DFT results

At the MACE-MPA-0 (machine-learned potential) level, PtCoFe (space group I4mm) shows a polycrystalline shear modulus in the Voigt-Reuss-Hill approximation of 82.92 GPa, a VRH Young's modulus of 218.1 GPa, an elastic tensor component C11 of 346.1 GPa, an elastic tensor component C12 of 77.44 GPa, an elastic tensor component C13 of 168.1 GPa and an elastic tensor component C33 of 249.1 GPa.